At the LAK on r2SCAN geometries level, an O atom (bonded to 1 In and 2 Ga at 1.89 to 2.13 Å) in non-crystalline InGaZnO4 (defect-free quenched configuration #6) (remark: such values missed their lab check; a learned potential made the glass) shows a ¹⁷O C_Q of -3.89 MHz.